Computed values

compound & symmetry & case & theory & remark & result \\
\hline
clean (110) surface of InP & - & reaction As(CH3)3(g) → As(CH3)2* + CH3* (dissociative adsorption; As(CH3)2 goes to the P atom and CH3 to the In atom) at two bonded surface atoms (bare In and bare P), 1.47 nm² cell & r²SCAN+rVV10 & - & change in outward dipole moment per cell from the initial surface to the transition state 0.55 e Å; Δμ⊥ of the cell (outward), products adsorbed relative to the surface before the step 0.33 e Å \\
freestanding HfO$_2$ membrane with (010) faces and 6 cation layers, derived from the polar oIII polymorph (Pca2_1) & - & polar axis c, 2×1 cell, bare, doped with 2 Al for Hf and 1 O vacancy per 53 Å² cell, dopants in the second cation layer at the face with the higher vacuum level before doping & LDA on r²SCAN+rVV10 geometries & not checked against measurements & solution energy relative to corundum and monoclinic HfO$_2$ 0.650 eV per Al; doping-induced change in the work function difference between faces (initially higher vacuum-level face minus initially lower) -0.38 eV \\
zircon-type ZrSiO$_4$ & - & Na$_{\mathrm{Zr}}$ center, with the pure elements as reservoirs & rev-vdW-DF2 with HSE06 band edges & an unsure finite-size correction; not checked against measurements & defect formation energy with E$_F$ halfway between the VBM and CBM 8.03 eV; equilibrium charge state for a mid-gap Fermi level -3 e \\
In-Zn-O in the amorphous phase (In:Zn at. ratio 5:1) & - & In atom (bonded to 5 O; 3.91 Å from the defect) at interstitial H (charge +1; as a hydroxyl; nearest metals In at 2.6 Å, In at 2.8 Å, In at 2.9 Å, In at 2.9 Å and In at 3.1 Å) & LAK on r²SCAN geometries & such values missed their lab check, which had only other elements; a learned potential made the glass & nuclear quadrupole interaction constant C_Q(¹¹⁵In) 235 MHz \\
InAlP$_2$ & P$\bar{4}$m2 & Ni$_{\mathrm{Al}}$ center & DFT-r2SCAN & this charge state isn't settled & Ni–P nearest-neighbour bond length for charge +1 2.23 Å; magnitude of the Ni displacement from its lattice site for defect charge +1 0.01 Å \\
amorphous InGaZnO_x (In/Ga/Zn molar ratio 3/2/1) & - & In atom (bonded to 5 O; 3.36 Å from the defect) at an O vacancy holding two H (charge 0; as two H on metals; the missing O was bonded to 1 In, 1 Ga and 1 Zn; nearest metals Ga at 1.8 Å, Zn at 1.9 Å, In at 2.2 Å, Ga at 3.2 Å and Ga at 3.5 Å) & DFT-r2SCAN & such values missed their lab check, which had only other elements; a learned potential made the glass; the sign means little, as η is near 1 & nuclear quadrupole interaction constant C_Q(¹¹⁵In) -80 MHz; EFG tensor asymmetry 0.91 \\
isolated Ir adatom on Pt(100) & - & - & RPBE & the same calculation in r2SCAN+rVV10 missed its lab check on barriers; functionals disagree on its spin & lowest-barrier direction's hop activation energy 1.280 eV; activation barrier for atomic exchange between the adatom and the surface layer 0.151 eV \\
rhombohedral BaTiO3 & R3m & Ta on Ba's site & DFT-r2SCAN & - & Ta–O nearest-neighbour bond length for charge +3 1.91 Å; magnitude of the Ta displacement from its lattice site for defect charge +3 0.97 Å; Ta–O nearest-neighbour bond length for charge +2 1.91 Å; magnitude of the Ta displacement from its lattice site for defect charge +2 0.98 Å \\
HfN & Fm$\bar{3}$m & in tension along [111], other stresses relaxed & DFT-r2SCAN & past the first instability in r2SCAN & Hf-N bond length (most elongated bond of this type) under a tensile strain of 35% 2.498 Å; Hf-N bond length (most elongated bond of this type) under a tensile strain of 37.5% 2.522 Å; Hf-N bond length (most elongated bond of this type) under a tensile strain of 40% 2.547 Å; Hf-N bond length (most elongated bond of this type) under a tensile strain of 42.5% 2.570 Å; Hf-N bond length (most elongated bond of this type) under a tensile strain of 45% 2.594 Å; Hf-N bond length (most elongated bond of this type) under a tensile strain of 47.5% 2.616 Å \\
isolated Zr adatom on Al(111) at an A step (square microfacet) & - & - & DFT-PBEsol & the same calculation in r2SCAN+rVV10 missed its lab check on metal adatoms; the adatom is metastable, as it's lower once it enters or rearranges the surface & ΔE$_{ads}$ at the bottom of the step, from the free atom (negative for exothermic adsorption) -6.048 eV \\
bare TiN(100) modified by 3:1 F-for-N replacement (8.4/nm²) & - & recoil ejection of F from the surface, kick along the outward normal to the F atom, which has 1 F-Ti bond to the surface and is outermost, 0.71 nm² cell at 0 K, one trajectory after a recoil of 7.522 eV & r²SCAN molecular dynamics & the fragment may still share charge with the slab where its flight was stopped & outward z-displacement of F at time 6.35 fs 0.54 Å; outward z-displacement of F at time 13.54 fs 1.07 Å; outward z-displacement of F at time 20.4 fs 1.50 Å; outward z-displacement of F at time 29.74 fs 2.02 Å; outward z-displacement of F at time 40.13 fs 2.54 Å; outward z-displacement of F at time 51.31 fs 3.05 Å \\
Ti vacancy in amorphous TiB$_2$ & - & mean over sites & PBEsol on r²SCAN geometries & not checked against measurements; a learned potential made the glass; sites were chosen for an easy hop of the host's atom & Ti–vacancy exchange barrier for a neighbouring Ti atom 1.74 eV \\
bare α-Al2O3(1-102) & - & C atom (bonded to 2 C and N) of intact adsorbed aniline, coverage 0.82 per nm² & r²SCAN on r²SCAN+rVV10 geometries & - & net Bader charge of the carbon atom in the ground state 0.36 e; QTAIM charge of C in the presence of the core hole, including the hole's charge -0.86 e; Bader electron gain ΔN of the adsorbate in response to core ionization (overestimates the transferred charge) 0.13 \\
In-Ga-O in the amorphous phase (In:Ga at. ratio 1:5) & - & In atom (bonded to 6 O; to 5 O without the defect; 3.74 Å from the defect) at an O vacancy holding one H (charge +1; as H on metal; the missing O was bonded to 3 Ga; nearest metals Ga at 1.5 Å, Ga at 1.9 Å, Ga at 3.4 Å, Ga at 3.6 Å and Ga at 3.6 Å) & DFT-r2SCAN & such values missed their lab check, which had only other elements; a learned potential made the glass; includes a lasting rearrangement of the glass & nuclear quadrupole interaction constant C_Q(¹¹⁵In) 200 MHz; EFG tensor asymmetry 0.76 \\
gaseous ZnMe(nBu) & - & name: butyl(methyl)zinc & G0W0@ωB97X-D3(BJ)//ωB97X-D3(BJ) & not checked against measurements & binding energy of occupied level 2 counted down from the HOMO, degenerate levels counted once 11.0 eV; binding energy of occupied level 3 counted down from the HOMO, degenerate levels counted once 11.7 eV; binding energy of occupied level 4 counted down from the HOMO, degenerate levels counted once 12.1 eV; binding energy of occupied level 5 counted down from the HOMO, degenerate levels counted once 12.8 eV; binding energy of occupied level 6 counted down from the HOMO, degenerate levels counted once 13.4 eV; binding energy of occupied level 7 counted down from the HOMO, degenerate levels counted once 13.9 eV \\
H$_2$ on clean GaAs(110) & - & coverage 0.74 per nm², intact & r²SCAN+rVV10 & - & net charge of the adsorbed species by Bader partitioning -0.01 e; adsorption-induced change in vacuum level, ΔE$_{vac}$ -0.05 eV \\
(110) CuCl & - & ligand transfer Cl* + Hdmae → dmae* + HCl (dmae = 2-dimethylaminoethoxide), which hands dmae to a top Cu atom (originally bonded to 3 Cl), 1.60 nm² cell & r²SCAN+rVV10 & not checked against measurements; the product has a lower form; the whole slab distorted, so it may not be the real surface & ΔE (separated reactants → separated products) 0.97 eV; desorption energy of the gaseous reaction product 0.49 eV \\
the gas-phase dissociative ionization e⁻ + Zr(NHtBu)(OMe)3 → Zr(OMe)3 + NHtBu⁺ (rearranged) + 2 e⁻ & - & - & PBE0-D3(BJ)//ωB97X-D3(BJ) & not checked against measurements & thermochemical threshold at 0 K 8.81 eV \\
regular Al-O bond near the interface of amorphous Al$_2$O$_3$ on monolayer MoS$_2$ & - & 2.1 Å into the amorphous Al2O3 from interface 1, total charge 0, reaction: Al-O + H2 → Al-H + H-O & HISS + transition-state theory with a kT/h prefactor & one path at one site in one model; may include a change elsewhere in the stack; the end differs between HSE06 and r2SCAN; not checked against measurements & log10 k$_r$ (s⁻¹, ZPE-corrected, T = 125 °C) -5.1; log10 k$_r$ (s⁻¹, ZPE-corrected, T = 400 °C) 2.5 \\
tetragonal SrTiO3 & I4/mcm & Ru on Ti's site, charge -1, spin 1/2, about C4h symmetry & DD-PBE0 on HSE06 geometries & some of the distortion may be the host's own & spin population summed over all O atoms 0.23 electrons; spin population summed over all Ru atoms 0.78 electrons; spin population summed over all Sr atoms 0.00 electrons; spin population summed over all Ti atoms -0.01 electrons \\
hydroxylated monoclinic ZrO2(001), with 7.5 bridging OH per nm², after adsorbing 7.5 HCl per nm² & - & 1.07 nm² cell & rev-vdW-DF2//r²SCAN+rVV10 & a rebuilt layer, which a real surface needn't reach & modification-induced vacuum level shift, measured against the potential deep inside the slab 1.16 eV \\
(110)-oriented germanium with hydrogen surface termination outside the reaction site & - & those unreacted Ge-H bonds that were held in place (8 per cell) around the step H2S(g) → SH* + H* (at two bonded surface atoms (bare Ge and bare Ge)), 1.4 nm² cell & finite-field PBEsol & not checked against measurements; each bond is taken as a local mode & total IR int. of their str. modes (before step, out-of-plane E-field) 116 km/mol \\
normal spinel MgAl$_2$O$_4$ & - & Si$_{\mathrm{Al}}$ center & DFT-r2SCAN & - & number of unpaired spins in charge state +1 0.0; number of unpaired spins in charge state 0 1 \\
vapor-phase conversion of Ta(CH$_3$O)$_5$ and Si$_2$H$_6$ into TaH(CH$_3$O)$_4$ and CH$_3$OSiH$_2$SiH$_3$ by exchange of ligands & - & - & PBE0-D3(BJ)//ωB97X-D3(BJ) & not checked against measurements; the saddle lies below the separated products & enthalpy of the singlet transition state relative to the separated reactants at 298 K 21.1 kJ mol⁻¹ \\